Simulation summary

r2SCAN+rVV10 gives a (011̄2) slab of SnRb₃Br₆ (R3̄, #148) (remark: about 0.5 eV more on a face of like energy) a semilocal electron affinity of 4.13 eV and a semilocal ionisation energy of 4.66 eV.
r²SCAN predicts that a (111) slab of L12 Ni₃Si (remark: on (111), next to Ni) has a barrier to splitting gaseous H2O in r2SCAN of 0.35 eV, a barrier to splitting adsorbed H2O in r2SCAN of 0.80 eV, a transition-state energy for splitting H2O in r2SCAN of 0.35 eV and an energy of H2O's fragments side by side in r2SCAN of -0.84 eV.
HSE06 gives TiScCaO₄F (Pnma, #62) a calculated least direct gap of 5.52 eV, a density of 3.51 g/cm³ and an energy above competing phases of 73 meV/atom.
r2SCAN+U+rVV10 predicts that a (010) slab of Cu₂O (Cccm, #66) has a surface energy of 0.63 J/m2.
r²SCAN predicts that a (21̄0) slab of AuNa₂₃Si₁₂O₃₆ (P1, #1) has a surface energy of 0.46 J/m2.
r²SCAN predicts that Ti₈Hf₃GdO₂₃F (P1, #1) has a density of 5.76 g/cm³, an energy above competing phases of 36 meV/atom and a cohesive energy of 7.00 eV/atom.
r²SCAN predicts that Ga20Nb4PO39N (P1) has a density of 5.54 g/cm³ and a cohesive energy of 5.24 eV/atom.
r2SCAN+rVV10 gives a (010) slab of In₃Au₇Pd₈ (Cmmm, #65) a work function of 4.88 eV.